Formula; Symmetry; Functional; Result
Al7Mg5O16; P2/m; Meep, on r2SCAN; "wire grid polarizer contrast ratio at 193 nm 1.9 dB; transmission of the wire grid at 193 nm 85 %"
BaY3(O2)F9; P-6m2; the Bethe-Salpeter equation for an X-ray absorption spectrum (on r2SCAN's bands); σ_abs at the first O K-edge XAS peak (BSE) 6.06 Mb